Within MACE-MPA-0 (machine-learned potential), a (11-20) slab of Ag2 Co3 Cu2 (R3m) (d_slab = 3.9 Å) is found to have an E_surf of 1.40 J m-2.

The (110) surface of Hf2RuRh (P4/mmm) (9.1 Å film) was studied in LDA (remark: doubtful: it includes the strain energy of another functional's geometry), where its E_surf equals 2.11 J m-2.

A (110) slab of Ba3 Ge4 In2 (C2/m) (d_slab = 8.4 Å) was studied in HSE06 (remark: doubtful: it includes the strain energy of another functional's geometry), where its E_surf equals 0.59 J m-2.

Within SCAN+rVV10, a (100) slab of Al1 In2 Zr1 (I4/mmm) (d_slab = 10.3 Å) (remark: doubtful: it includes the strain energy of another functional's geometry) is found to have an E_surf of 1.55 J m-2.

A (110) slab of Ba1 Pd1 Zn2 (Cmcm) (d_slab = 11.8 Å) was studied in SevenNet-0 (machine-learned potential), where its E_surf equals 0.60 J m-2.

Within HSE12+SOC, a (010) slab of Li1 Se2 Tl1 Zn1 (C2/m) (d_slab = 8.3 Å) (remark: doubtful: it includes the strain energy of another functional's geometry) is found to have an E_surf of 0.30 J m-2.

A (100) slab of Ir1 Pd1 Sn1 Zn1 (I-4m2) (d_slab = 6.2 Å) was studied in r2SCAN+SOC (remark: doubtful: it includes the strain energy of another functional's geometry), where its E_surf equals 1.29 J m-2.

A (10-10) slab of Ag1 Se2 Y1 (P-3m1) (d_slab = 13.9 Å) was studied in optB86b-vdW (remark: doubtful: it includes the strain energy of another functional's geometry), where its E_surf equals 0.74 J m-2.

The (001) surface of Rb4OBr2 (I4/mmm) (8.5 Å film) was studied in PBEsol, where its E_surf equals 0.08 J m-2.

Within vdW-DF2, the (111) surface of Pd6BBi2 (Fm-3m) (19.3 Å film) (remark: doubtful: it includes the strain energy of another functional's geometry) is found to have an E_surf of 0.46 J m-2.

A (11-20) slab of As1 Sb1 Y2 (P63/mmc) (d_slab = 6.2 Å) was studied in r2SCAN, where its E_surf equals 1.24 J m-2.

A (111) slab of O4 Pt3 (Pm-3n) (d_slab = 4.8 Å) was studied in LDA (remark: doubtful: it includes the strain energy of another functional's geometry), where its E_surf equals 2.00 J m-2.

Within MACE-MPA-0 (machine-learned potential), a (100) slab of Bi1 K1 O2 (C2/c) (d_slab = 15.9 Å) is found to have an E_surf of 0.46 J m-2.

Within HSE06, the (110) surface of MgHfNi2Bi2 (I-42d) (6.5 Å film) (remark: doubtful: it includes the strain energy of another functional's geometry) is found to have an E_surf of 1.25 J m-2.

The (100) surface of WCoPt2 (I4/mmm) (7.5 Å film) was studied in HSE06 (remark: doubtful: it includes the strain energy of another functional's geometry), where its E_surf equals 2.27 J m-2.

Within HSE06, a (111) slab of Pt3 Yb1 (Pm-3m) (d_slab = 9.3 Å) (remark: doubtful: it includes the strain energy of another functional's geometry) is found to have an E_surf of 1.27 J m-2.